Q: What does rev-vdW-DF2 give for atomic H coadsorbed with 6.2 preadsorbed CN per nm² on Ir(111) (1.61 nm² surface supercell) (remark: this method missed its lab check on clean surfaces; the search may have missed a lower arrangement of the layer)?
A: The ΔEf (vs. H2(g)) is -0.24 eV.